Computed values

crystal; symmetry; method; average Fe-site bond length (15 nearest neighbors) [Å]
FeCo₂NiB₂; Cm; PBEsol; 2.443